crystal; symmetry; functional; result
Rb2ZnNp2S6; C2/m; r2SCAN+rVV10; "distance between the nearest zinc and sulfur atoms 2.39 angstrom; distance between the nearest neptunium and sulfur atoms 2.66 angstrom; distance between the nearest rubidium and sulfur atoms 3.28 angstrom"
Rb3LaTm2S6; C2/m, #12; r2SCAN+rVV10; "distance between the nearest thulium and sulfur atoms 2.73 angstrom; distance between the nearest lanthanum and sulfur atoms 2.88 angstrom; distance between the nearest rubidium and sulfur atoms 3.24 angstrom"
Ce3SiCl3; Pm-3m, #221; r2SCAN+rVV10; "distance between the nearest cerium and chlorine atoms 2.92 angstrom; distance between the nearest cerium and silicon atoms 2.92 angstrom"
Mg2Zr4CN; P-3m1, #164; DFT-r2SCAN; "distance between the nearest zirconium and nitrogen atoms 2.27 angstrom; distance between the nearest zirconium and carbon atoms 2.29 angstrom; distance between the nearest magnesium and zirconium atoms 3.27 angstrom"
Sc3Rh5B2; P4/mbm, #127; DFT-r2SCAN; "distance between the nearest rhodium and boron atoms 2.18 angstrom; distance between the nearest scandium and rhodium atoms 2.70 angstrom; distance between the nearest scandium and boron atoms 2.71 angstrom"
BaMg2CoGa; P4/mmm; DFT-r2SCAN; "distance between the nearest cobalt and gallium atoms 2.37 angstrom; distance between the nearest magnesium and cobalt atoms 2.50 angstrom; distance between the nearest barium and magnesium atoms 3.45 angstrom"
LaPd6Ga4; P-6m2, #187; DFT-r2SCAN; "distance between the nearest palladium and gallium atoms 2.53 angstrom; distance between the nearest lanthanum and palladium atoms 3.22 angstrom"
Y5Ir2Bi; I4/mcm, #140; DFT-r2SCAN; "distance between the nearest yttrium and iridium atoms 2.87 angstrom; distance between the nearest yttrium and bismuth atoms 3.36 angstrom"